DFT results

LDA+SOC predicts that VTaGe<sub>4</sub> [Pmc2<sub>1</sub>] has a theoretical VBM–CBM gap of 0.00 eV.
DFT (PBEsol) gives TiMo<sub>2</sub>Al [Fm-3m] (on the lattice of TiRu2Al) a DOS within ~0.2 eV of E<sub>F</sub> of 1.256 states/eV per atom and an average Fermi velocity of 3.493 10⁵ m/s.
GFN1-xTB (tight binding) gives Ge3Si5 [P3m1] (-1.5% biaxial strain in the (0001) plane) an average volume per atom of 22.4 Å³/atom.
DFT (PBEsol) gives ordered NiS<sub>0.5</sub>Te<sub>0.5</sub> [Cm] a mean radius of the first coordination shell around the nickel site of 2.157 Å.
SevenNet-l3i5 (machine-learned potential) gives YScAl<sub>2</sub>O<sub>6</sub> [P-3m1] an elastic stiffness c44 of 127.9 GPa, a VRH Poisson's ratio of 0.295, a polycrystalline longitudinal sound velocity of 8.383 km s⁻¹, a polycrystalline transverse sound velocity of 4.520 km s⁻¹ and a Debye temperature from elastic constants of 669.2 K.
PBE+D3(BJ) predicts that AsSbSe2Te [R3m] (remark: doubtful: the gap is so narrow that the bands may be inverted) has a harmonic average of the effective mass of holes over crystal directions of 0.117 m_e.
DFT (PBEsol) predicts that KCO<sub>2</sub> [Pbam] (+1.5% shear strain between [010] and [001]) has an electron effective mass m* of 1.43 m_e.
DFT (PBEsol) predicts that cubic AlN [F-43m] (+2.4% uniaxial strain along [111]) has an a-axis lattice constant of 4.403 Å, a D<sub>calc</sub> of 3.191 g/cm^3, a mean NN distance of 1.901 Å, a shortest center-to-vertex distance in the N coordination polyhedron of 1.901 Å, a first-shell N bond distance (max.) of 1.923 Å and a ⟨ε<sub>⊥</sub>⟩ of -0.339 %. In the lab, unstrained AlN (point group 6mm, P63mc) shows a density of 3.26 g/cm³. In the lab, unstrained AlN (zincblende, F-43m) shows a = 4.38 Å (298 K).
GW (G0W0@PBEsol) predicts that scheelite SrWO<sub>4</sub> [I4<sub>1</sub>/a] (at 10 GPa) has a theoretical VBM–CBM gap of 6.59 eV.
WC gives PdPt<sub>5</sub>GeSi<sub>5</sub> [Pmm2] a DOS within ~0.4 eV of E<sub>F</sub> of 0.177 states/eV per atom.
WC gives YSc2In2N5 [I4mm] a theoretical VBM–CBM gap of 0.56 eV.
DFT (PBEsol) predicts that SnSi<sub>2</sub>O<sub>6</sub> [C2] (+0.8% biaxial strain in the (001) plane) has an electron effective mass m* of 0.57 m_e.
PW91 predicts that a sheet of TiSn2S4Se2 (remark: doubtful) has a CBM depth below vacuum of 5.86 eV.
DFT (PBE) predicts that RuIn<sub>3</sub> [P4<sub>2</sub>/mnm] (+3% uniaxial strain along [110]) has an average volume per atom of 23.4 Å³/atom.
DFT-LDA predicts that Li<sub>2</sub>PbGeS<sub>4</sub> [P-42<sub>1</sub>m] (remark: doubtful: it includes the strain energy of another functional's geometry) has an energy difference ΔE with respect to the I-42m ordered configuration of 261.1 meV/atom.
DFT (PBEsol) gives TiSi<sub>2</sub>C<sub>2</sub>Sn [P3m1] a D<sub>calc</sub> of 4.556 g/cm^3, a mean NN distance of 2.087 Å, an a-axis lattice constant of 3.208 Å, a lattice constant c of 20.18 Å and a mean bond length between the Ti site and its 4 nearest neighbours of 2.660 Å.
DFT-LDA gives Sb4S3Te3 [C2/m] (-2% biaxial strain in the (001) plane) an average volume per atom of 27.6 Å³/atom.
GW (G0W0@LDA) predicts that zinc-blende AlP [F-43m] has a theoretical lowest direct bandgap of 3.973 eV. Experiment gives AlP (F-43m) a smallest direct gap of 3.63 eV (zincblende, 4 K, optical).
PET-OMat-S (machine-learned potential) gives PtTl<sub>4</sub> [Im-3m] an average volume per atom of 30.7 Å³/atom.
r2SCAN meta-GGA gives Rb2KNiF6 [P-1] a maximum site-projected spin moment of 2.210 μB.
DFT (PBEsol) gives TiTaGeSi<sub>3</sub> [C2] (at 4.5 GPa) a DOS within ~0.2 eV of E<sub>F</sub> of 0.250 states/eV per atom.
r2SCAN meta-GGA gives CoNi<sub>2</sub>B<sub>3</sub> [Amm2] (+3% biaxial strain in the (001) plane) a DOS within ~0.4 eV of E<sub>F</sub> of 0.390 states/eV per atom.
PET-MAD-S 1.6 (machine-learned potential) gives a nanosheet of Si<sub>3</sub>H (+2% biaxial strain in its plane) a strain energy E<sub>s</sub> of 7.680 meV/atom and a mean in-plane 2D stress (positive = tensile) of 3.712 N/m.
DFT (PBEsol) gives InGaPAs [P-4m2] (-2.4% biaxial strain in the (110) plane) an average volume per atom of 23.4 Å³/atom.
r2SCAN meta-GGA predicts that SrFe<sub>2</sub>HfO<sub>6</sub> [R3] (+3% biaxial strain in the (0001) plane) has an out-of-plane strain ε<sub>⊥</sub> for the (0001) orientation of -2.316 %.
DFT (PBEsol) predicts that AgCuS [Cmcm] (at 5 GPa) has a ΔV/V<sub>0</sub> of -10.43 %.
DFT (PBE) gives PdPt<sub>3</sub> [Pm-3m] (+1.2% shear strain between [110] and [001]) (remark: doubtful) an average Fermi velocity of 2.761 10⁵ m/s.
r2SCAN meta-GGA gives NaMn<sub>4</sub>AgO<sub>8</sub> [Pc] a total magnetic moment per atom of 1.00 μB per atom.
WC gives La<sub>3</sub>TiBi<sub>2</sub>O<sub>9</sub> [Cmmm] a DOS within ~0.4 eV of E<sub>F</sub> of 0.583 states/eV per atom.
PBE0@PBE gives Ba<sub>2</sub>Zr<sub>6</sub>BCl<sub>17</sub> [I4/m] (at 1.5 GPa) a theoretical lowest direct bandgap of 2.434 eV.
DFT-LDA gives Nb<sub>2</sub>CB [R-3m] a theoretical VBM–CBM gap of 0.00 eV.
DFT (PBE) predicts that FePtAuNi [Pmmm] (at 8 GPa) has a first-shell Ni bond distance (max.) of 2.736 Å and a ΔV/V<sub>0</sub> of -3.858 %.